Simulation summary

We ran DFT (PBEsol) on LaSO [Cmce, #64] (remark: doubtful) and found that its harmonic average of the effective mass of holes over crystal directions is 0.909 m_0. When Hf2Co3Si [P6_3/mmc, #194] is calculated with DFT (PBEsol), the formation energy is -0.7 eV/atom.